Simulation summary

[r2SCAN] Ga4AlAsP4 (Imm2): lattice constant a = 3.888 Å, lattice constant b = 3.888 Å, lattice constant c = 27.46 Å, density = 4.037 g/cm³, mean distance to the nearest neighbour = 2.374 Å, mean distance from Al to its 4 nearest neighbours = 2.369 Å
[PBEsol] CoZnO2 (Pc, monoclinic), H_O defect (next to 3 Co and 1 Zn), site fraction 1/16: lattice constant a = 3.144 Å, lattice constant b = 5.534 Å, lattice constant c = 5.941 Å, mean distance from the doped site to its 4 nearest neighbours = 1.746 Å, change in volume per atom = -2.934 %
[PBEsol] BaZnIn (C2/m): lattice constant a = 11.40 Å, lattice constant b = 4.990 Å, lattice constant c = 7.978 Å, density = 6.358 g/cm³, mean distance to the nearest neighbour = 2.967 Å, β of the conventional cell = 133.1 °
[r2SCAN] Y2Mo2O7 pyrochlore, In_Mo defect, site fraction 1/8: lattice constant a = 10.29 Å, mean distance from the doped site to its 6 nearest neighbours = 2.144 Å, change in volume per atom = 0.723 %
[PBEsol] L10 NiFe (P4/mmm, tetragonal), Ir_Fe defect, site fraction 1/16: lattice constant a = 2.473 Å, lattice constant c = 3.557 Å, mean distance from the doped site to its 12 nearest neighbours = 2.512 Å, change in volume per atom = 1.103 %
[HSE06] Li2TlGaSe4 (I-4, tetragonal): lattice constant a = 5.943 Å, lattice constant c = 11.46 Å
[r2SCAN+rVV10] InSbS2 (Cm): lattice constant a = 6.755 Å, lattice constant b = 3.900 Å, lattice constant c = 8.094 Å, density = 4.876 g/cm³, mean distance to the nearest neighbour = 2.772 Å, mean distance from Sb to its 6 nearest neighbours = 2.769 Å
[r2SCAN] Cu2CdGeS3Te (Cm): lattice constant a = 8.034 Å, lattice constant b = 7.993 Å, lattice constant c = 6.672 Å
[r2SCAN] Ti4O5 (I4/m, tetragonal): lattice constant a = 6.595 Å, lattice constant c = 4.144 Å [expt.: a = 6.594 Å (ordered tetragonal superstructure, long annealed at 700 and 400 C)]
[r2SCAN+rVV10] alpha-MoO3, Mn_Mo defect, with 25% manganese: lattice constant a = 13.40 Å, lattice constant b = 3.644 Å, lattice constant c = 3.953 Å, mean distance from the doped site to its 4 nearest neighbours = 1.730 Å, change in volume per atom = -2.437 %
[r2SCAN] fluorite-type PtSn2, Ru_Sn defect, site fraction 1/16: lattice constant a = 6.432 Å, mean distance from the doped site to its 4 nearest neighbours = 2.814 Å, change in volume per atom = -2.261 %
[r2SCAN] LaSbP2 (Cm, monoclinic): lattice constant a = 11.37 Å, lattice constant b = 4.005 Å, lattice constant c = 4.355 Å, density = 5.405 g/cm³, mean distance to the nearest neighbour = 2.649 Å, β of the conventional cell = 91.52 °
[r2SCAN] Ba4Sn3O10 (I4/mmm, tetragonal), Ta_Sn defect (site 2 of 2), site fraction 1/6: lattice constant a = 4.162 Å, lattice constant c = 30.10 Å, mean distance from the doped site to its 6 nearest neighbours = 2.004 Å, change in volume per atom = 1.857 %
[PBEsol] CeSeF (P4/nmm, tetragonal): lattice constant a = 3.989 Å, lattice constant c = 7.136 Å, density = 6.965 g/cm³, mean distance to the nearest neighbour = 2.688 Å, mean distance from Se to its 13 nearest neighbours = 3.218 Å [expt.: a = 4.09, c = 7.15 Å (PbFCl type)]
[PBEsol] Gd4RhIn (F-43m, cubic), Ge_In defect, site fraction 1/4: lattice constant a = 13.50 Å, mean distance from the doped site to its 12 nearest neighbours = 3.277 Å, change in volume per atom = -1.274 %
[r2SCAN] CaPt2In7 (Fmmm, orthorhombic), Zn_In defect (12-fold site), site fraction 1/21: lattice constant a = 6.524 Å, lattice constant b = 6.523 Å, lattice constant c = 21.53 Å, mean distance from the doped site to its 12 nearest neighbours = 3.210 Å, change in volume per atom = -1.113 %